DFT results

formula & system & theory & remark & nearest surface Mo distance from adsorbate O [Å] & nearest surface Mo distance from adsorbate C [Å] & longest O-C bond length in the adsorbate [Å] & intramolecular C–H bond length of the adsorbed species [Å] & intramolecular O–H bond length of the adsorbed species [Å] \\
\hline
HCOOH(ads) on Cl-precovered Mo(110) with an Cl areal density of 5.3 × 10^14 cm⁻² & in-plane cell area 1.12 nm² & rev-vdW-DF2 & the layer rearranges into a higher form than its reference, and a lower one may exist & 2.10 & 2.43 & 1.47 & 1.10 & 0.98 \\